First-principles data

Within r2SCAN, Al7P3As3Sb (Imm2, #44) is found to have a formation energy of -0.60 eV/atom.
Within SCAN+rVV10, Hg2Ge2SeS (Fmm2, #42) (remark: doubtful: it includes the strain energy of another functional's geometry) is found to have a formation energy of -0.12 eV/atom.
Sr2Y4Au4ZnAgIn6 (Imm2, #44) was studied in r2SCAN, where its formation energy equals -0.71 eV/atom.
Within PET-MAD-S 1.6 (machine-learned potential), AlGa3Sn4Te4 (Pm, #6) (remark: doubtful: it includes the strain energy of another functional's geometry) is found to have a formation energy of -0.24 eV/atom.